Simulation summary

orthorhombic BaAg2TiS4 [I222] was studied in PET-OMat-S (machine-learned potential), where its average volume per atom equals 25 Å^3/atom.
triclinic Au6CdZrSeS5 [P1] was studied in PBEsol, where its average volume per atom equals 23 Å^3/atom.
Within PBEsol, trigonal PtCuGaAs [P3m1] is found to have an average volume per atom of 16 Å^3/atom.
Ni2InSb [Pmn21] was studied in PBEsol, where its average volume per atom equals 16 Å^3/atom.